DFT results

1. Nb$_{4}$CN$_{3}$ [Fmm2]: RPA@r2SCAN energy of mixing from NbN and NbC in the P-6m2 structure -18.32 meV/atom